DFT results

| compound | theory | remark | electron barrier [eV] | hole barrier [eV] |
|---|---|---|---|---|
| BaGe6/ZnO(000-1) interface | r2SCAN with HSE06 band edges | this method failed its lab check | 0.02 | 2.48 |
| Nb3Pb/3C-SiC(110) interface | r2SCAN with HSE06 band edges | this method failed its lab check | 0.18 | 2.05 |